First-principles data

Al₅Ga₃Te₄Se₄, neutral selenium vacancy (site 2 of 3) in a sheet, 32-atom supercell, referenced to the pure elements; DFT-PBE (remark: doubtful: it includes the strain energy of another functional's geometry); ΔEf 3.25 eV
K3NbO8 in I-42m, N substituting for O (3-fold site), 1 in 16; PBE0@PBE; calculated largest energy gap near the Fermi level 3.984 eV; calculated electronic gap between occupied and empty levels 3.984 eV; total magnetic moment per cell 1 Bohr magnetons; largest atomic spin magnetic moment 0.247 Bohr magnetons
monoclinic Cd₂SSe in Pm; DFT-PBE; a-axis length 6.988 Å; unit cell dimension b 4.287 Å; unit-cell parameter c 14.87 Å
monoclinic CuNi₂I₆ in C2/m; r2SCAN+rVV10 (remark: not the ground state); total magnetic moment per atom 0.50 Bohr magnetons per atom
CoNiSi4 in P4/mmm, (101) surface, 6.2 Å film; DFT (LDA); work function 5.08 eV
TiSn2S3Se3 in P3m1; HSE03; calculated largest energy gap near the Fermi level 0.750 eV; calculated electronic gap between occupied and empty levels 0.750 eV
triclinic WMo₃S₃Te₅ in P1, fluorine substituting for sulfur (site 3 of 3), site fraction 1/6; r2SCAN+rVV10; total magnetic moment per cell 1 Bohr magnetons; largest atomic spin magnetic moment 0.666 Bohr magnetons
tetragonal MgTaNbO₆ in P4₂nm, neutral oxygen vacancy (site 2 of 3), 36-atom supercell, referenced to the pure elements; SevenNet-l3i5 (machine-learned potential); ΔEf 5.09 eV
orthorhombic MgCoO₂ in Pmn2₁; PBE+U (remark: not the ground state); total magnetic moment per atom 0.75 Bohr magnetons per atom
(1 0 0)-oriented orthorhombic Ru₂PAs surface in Pmn2₁, 4.8 Å thick film; DFT-PBEsol; DOS within ~0.2 eV of EF 1.028 states/eV per atom
hexagonal TaTiSe₄ in P6̄m2, neutral selenium vacancy (next to 3 Ta), 24-atom supercell, referenced to the pure elements; PBE+D3(BJ); ΔEf 2.73 eV
(112̄0)-oriented rhombohedral PdPtF₆ surface in R3̄, 7.9 Å thick film; DFT (r2SCAN); electron affinity χ 7.95 eV
(0 1 0)-oriented orthorhombic Ti₉Se₂ surface in Pbam, 15.3 Å thick film; DFT (LDA); DOS within ~0.2 eV of EF 1.283 states/eV per atom
orthorhombic TiVGe₂Si₂ in F222, neutral vanadium vacancy, 36-atom supercell, referenced to the pure elements; PET-OMat-S (machine-learned potential); ΔEf 2.79 eV
(1 1 1)-oriented cuprite-type disilver oxide surface, 5.6 Å thick film; DFT (r2SCAN); surface energy γ 0.67 J/m²
tetragonal SrAl₂Ga₂ in I4/mmm; PET-OMat-S (machine-learned potential); enthalpy of formation -0.37 eV atom⁻¹
(112̄0)-oriented hexagonal CoCu surface in P6̄m2, 8.6 Å thick film; DFT-PBEsol; total magnetic moment per atom 0.82 Bohr magnetons per atom
trigonal Pt₄SeS₇ in P3m1; PET-OMat-S+D3(BJ) (machine-learned potential); V/N 17.6 Å³/atom
(112̄0)-oriented rhombohedral NaSbSSe surface in R3m, 4.1 Å thick film; PET-OMat-S (machine-learned potential); surface energy γ 0.11 J/m²
CdI2-type stannic selenide, freestanding sheet, 3-layer slab; HSE06@PBE; calculated energy band gap 1.23 eV; vs observed: bulk SnSe2 (P-3m1): band gap = 1.0 eV
(0 0 1)-oriented monoclinic Ga₂PAs surface in C2/m, 13.4 Å thick film; DFT-PBEsol; work function 4.48 eV
(0 1 0)-oriented monoclinic ZnSnPAs surface in Cc, 8.2 Å thick film; DFT-PBE; surface energy γ 0.59 J/m²
monoclinic Hf₃TiNb₂N₆ in C2/m; DFT-PBE; a-axis length 13.78 Å; unit cell dimension b 3.160 Å; unit-cell parameter c 6.309 Å; crystallographic density Dx 10.63 g/cm^3; average nearest-neighbour interatomic distance 2.201 Å; β angle of the conventional unit cell 104.0 deg
SnPt2Se6 in P-3m1, In substituting for Pt, 25% In; rev-vdW-DF2; DOS within ~0.4 eV of EF 0.319 states/eV per atom